With harmonic transition-state theory on optB88-vdW//rev-vdW-DF2, we obtain for the reaction CH3CO* → CH2CO* + H* on Mo(110) (remark: the same calculation in rev-vdW-DF2 missed its lab check on barriers) a decadic logarithm of the forward rate coefficient in s⁻¹ at 200 °C of 8.4, a decadic logarithm of the forward rate coefficient in s⁻¹ at 300 °C of 9.1, a decadic logarithm of the forward rate coefficient in s⁻¹ at 400 °C of 9.6 and a log10 of the reverse rate coefficient in s⁻¹ per surface site at 300 °C, for unit coverages of the reacting species of 7.0.
With harmonic transition-state theory on RPBE//rev-vdW-DF2, we obtain for the dissociation of adsorbed CH3CO into adsorbed CH2CO and H on Ru(0001) a decadic logarithm of the forward rate coefficient in s⁻¹ at 200 °C of 5.9, a decadic logarithm of the forward rate coefficient in s⁻¹ at 300 °C of 6.9, a decadic logarithm of the forward rate coefficient in s⁻¹ at 400 °C of 7.7 and a log10 of the reverse rate coefficient in s⁻¹ per surface site at 300 °C, for unit coverages of the reacting species of 7.6.